Calculated properties

- CsTi3Si2O(PO4)6 (C2/c): HSE06 sizes of the largest moments within atomic spheres (Ti) 0.72 μB
- C20H18N8NiS4 (No. 2): r2SCAN+rVV10 electron mass (at 3° from c) 2.1 m_e, electron mass (at 19° from b) 30 m_e
- C13H13NO2S (No. 4): r2SCAN+rVV10 electrons per atom (filled shells, C 2p) 2.8, band centre from the valence band top (filled shells, C 2p) -5.24 eV, electrons per atom (filled shells, H 1s) 0.7, band centre from the valence band top (filled shells, H 1s) -6.09 eV, electrons per atom (filled shells, O 2p) 4.4, band centre from the valence band top (filled shells, O 2p) -4.90 eV
- BaY(BO3)2 (No. 15): r2SCAN mean Bader basin volume (Ba) 23.8 Å³, mean Bader basin volume (Y) 12.2 Å³, mean Bader basin volume (B) 1.6 Å³, mean Bader basin volume (O) 15.8 Å³
- C14H8Cu2N6O (No. 15): r2SCAN+rVV10 electrons per atom (filled shells, N 2p) 3.5, band centre from the valence band top (filled shells, N 2p) -5.22 eV, electrons per atom (filled shells, H 1s) 0.6, band centre from the valence band top (filled shells, H 1s) -7.13 eV
- zirconium tantalum gallium carbide ZrTaGaC (No. 187): r2SCAN quadrupole coupling size (Ta) 287 MHz, highest NQR line (Ta) 61.6 MHz, field gradient Vzz (C) 0.06 ×10²¹ V/m², field gradient's asymmetry (C) 0.00
- Y2Ni15Ga2 (R-3m): r2SCAN resistivity times mean free path along worst axis 17.6 ×10⁻¹⁶ Ω m², spin polarisation of current 50 %
- K2HfTeSe2 (No. 63): r2SCAN+SOC valence spin splitting 0.00 meV, valence spin splitting coefficient α 0.00 eV Å, conduction spin splitting 0.00 meV, conduction spin splitting coefficient α 0.00 eV Å